{"formula": "a-Si3N4 with 4.3 NH2/nm² and 4.3 NH/nm²", "case": "reaction N-H* + HBpin → N-B(pin)* + H2 (HBpin = pinacolborane), 1.16 nm² cell, gas at 10 Pa", "xc": "transition-state theory on optB88-vdW//r2SCAN+rVV10", "remark": "r2SCAN+rVV10 missed its lab check on sticking probabilities; its edge-sharing tetrahedra may be unusually reactive; one patch of a glass that a learned potential made; the slab has a lower form", "log10 of the net rate per site in s⁻¹, ignoring competing reactions (150 °C)": -1.7, "log10 of the net rate per site in s⁻¹, ignoring competing reactions (250 °C)": -1.8, "log10 of the net rate per site in s⁻¹, ignoring competing reactions (350 °C)": -1.8, "log10 of the net rate per site in s⁻¹, ignoring competing reactions (450 °C)": -1.8}
{"formula": "a-Al2O3 (7.2 OH/nm²)", "case": "reaction O-H* + WOCl4 → O-WOCl3* + HCl, 1.11 nm² cell, gas at 10 Pa", "xc": "transition-state theory on ωB97M-V//r2SCAN+rVV10", "remark": "r2SCAN+rVV10 missed its lab check on sticking probabilities; a higher saddle may lie on the way; includes a surface proton's move; one patch of a glass that a learned potential made; other bonds change too; the slab has a lower form", "log10 of the net rate per site in s⁻¹, ignoring competing reactions (150 °C)": 4.1, "log10 of the net rate per site in s⁻¹, ignoring competing reactions (250 °C)": 4.1, "log10 of the net rate per site in s⁻¹, ignoring competing reactions (350 °C)": 4.1, "log10 of the net rate per site in s⁻¹, ignoring competing reactions (450 °C)": 4.0}
{"formula": "a-SiO2 (4.1 OH/nm²)", "case": "reaction OH* + Hthd → thd* + H2O (Hthd = 2,2,6,6-tetramethyl-3,5-heptanedione (enol)), 1.45 nm² cell, gas at 10 Pa", "xc": "transition-state theory on optB88-vdW//r2SCAN+rVV10", "remark": "r2SCAN+rVV10 missed its lab check on sticking probabilities; one patch of a glass that a learned potential made; the slab has a lower form", "log10 of the net rate per site in s⁻¹, ignoring competing reactions (150 °C)": -2.2, "log10 of the net rate per site in s⁻¹, ignoring competing reactions (250 °C)": -0.3, "log10 of the net rate per site in s⁻¹, ignoring competing reactions (350 °C)": -0.6, "log10 of the net rate per site in s⁻¹, ignoring competing reactions (450 °C)": -0.8}
{"formula": "clean Ru(0001) surface", "case": "reaction [C2H5O]* + Hf(MeCp)2Me(OMe) → Me* + [C2H5O]Hf(MeCp)2(OMe) (Hf(MeCp)2Me(OMe) = methoxo(methyl)bis(methylcyclopentadienyl)hafnium) at a full inhibitor layer of ethanol (bound by EtOH → C2H5O* + ½ H2; 5.7 per nm²), less one molecule per cell,, 1.57 nm² cell, gas at 10 Pa", "xc": "transition-state theory on r2SCAN+rVV10", "remark": "not checked against measurements; an unconfirmed saddle; the separated products may be too high; with estimated vibrations", "log10 of the net rate per site in s⁻¹, ignoring competing reactions (150 °C)": -11.2, "log10 of the net rate per site in s⁻¹, ignoring competing reactions (250 °C)": -9.9, "log10 of the net rate per site in s⁻¹, ignoring competing reactions (350 °C)": -9.0}